Simulation summary

dried a-SiO2 substrate with strained Si exposed at the surface and free OH at 1.4 groups/nm², reaction O-H* + Ru(tmm)(CO)3 → O-Ru(CO)3(tmm·H)* (Ru(tmm)(CO)3 = tricarbonyl(trimethylenemethane)ruthenium) at a full inhibitor layer of aniline (bound by aniline → C6H6N* + H*; 1.4 per nm²), less one molecule per cell,, slab cell with a surface area of 1.45 nm²
functional: r²SCAN+rVV10
remark: one patch of a glass that a learned potential made; the slab has a lower form
reacting H-C distance at the transition state: 1.90 Å
reacting Ru-O distance at the transition state: 2.71 Å
reacting O-H distance at the transition state: 0.99 Å
reacting Ru-C distance at the transition state: 3.11 Å